Calculated properties

compound; space group; system; theory; result
CoMn3O8; R-3m, No. 166; calculated at 600 K; r²SCAN+U+rVV10; "phonon thermal conductivity 42 W m-1 K-1; κ_lat without phonon-isotope scattering 42 W m-1 K-1; lattice thermal conductivity including grain-boundary scattering (100 nm grains) 28 W m-1 K-1; phonon thermal diffusivity D_ph 12 mm²/s; heat capacity at constant volume (C_v) 3.61 MJ/(m³ K); heat-capacity-weighted phonon–phonon linewidth in per cent of frequency 0.81"
PtCrSbO6; P42nm, No. 102; -; r²SCAN+U; "Pt-projected ⟨ω_ph⟩ 210 cm⁻¹; Cr-projected ⟨ω_ph⟩ 321 cm⁻¹; Sb-projected ⟨ω_ph⟩ 240 cm⁻¹; O-projected ⟨ω_ph⟩ 502 cm⁻¹"
Ac3Au2; Pnma, No. 62; -; DFT (r2SCAN); formation enthalpy -0.68 eV atom⁻¹
Cs3RbK2Bi2; P3m1, No. 156; -; r²SCAN+rVV10; "mean Cs on-site force constant 19 N/m; mean Rb on-site force constant 16 N/m; mean K on-site force constant 21 N/m; mean Bi on-site force constant 32 N/m"